Within DFT-HSE06, MgHgF4 in No. 65 is found to have a computed minimum vertical gap between the valence and conduction bands of 4.41 eV, a mass density of 6.00 g cm⁻³ and a ΔE vs. competing phases of 51 meV/atom. Within r2SCANh, ZnGaBS4 in No. 82 is found to have a computed minimum vertical gap between the valence and conduction bands of 3.71 eV and a mass density of 3.63 g cm⁻³. K2SiAs2 in No. 72 was studied in DFT-HSE06, where its computed minimum vertical gap between the valence and conduction bands equals 2.09 eV. Within DFT-HSE06, SrGaSiH in No. 156 is found to have a computed minimum vertical gap between the valence and conduction bands of 1.73 eV. Within DFT-HSE06, NaCu3S2 in C2/m is found to have a computed minimum vertical gap between the valence and conduction bands of 1.20 eV and a mass density of 4.29 g cm⁻³. Within r2SCAN+U, Rb3Cr4O12 in No. 146 is found to have a computed minimum vertical gap between the valence and conduction bands of 2.48 eV. 10H-SiC in No. 156 was studied in DFT-HSE06, where its computed minimum vertical gap between the valence and conduction bands equals 4.12 eV. When SiC (3C, F-43m) is measured, the smallest direct gap is 6.0 eV (298 K). Within DFT-HSE06, TiGeSiO6 in No. 46 is found to have a computed minimum vertical gap between the valence and conduction bands of 6.06 eV and a mass density of 2.96 g cm⁻³. Cu2CdHfTe4 in No. 121 was studied in HSEsol, where its computed minimum vertical gap between the valence and conduction bands equals 1.61 eV and its mass density equals 6.55 g cm⁻³. GaAlSiO4 in No. 173 was studied in DFT-HSE06, where its computed minimum vertical gap between the valence and conduction bands equals 4.97 eV. Within DFT-HSE06, RbAu in No. 221 is found to have a computed minimum vertical gap between the valence and conduction bands of 1.81 eV. Within r2SCANh, B1 CsF is found to have a computed minimum vertical gap between the valence and conduction bands of 7.15 eV, a mass density of 4.67 g cm⁻³ and a ΔE vs. competing phases of -355 meV/atom. In the lab, CsF (Fm-3m) shows a density of 4.638 g/cm³.